First-principles data

When Co₂AlSi (No. 225) (ferromagnetic (111) sheets with alternating magnetization) is calculated with PBEsol, the N(E) within ~0.4 eV of EF is 0.764 states/eV per atom, the maximum spin magnetic moment on a single atom is 0.000 μB and the relative energy (reference: run with ferromagnetic initial moments) is 31.18 meV per Co atom.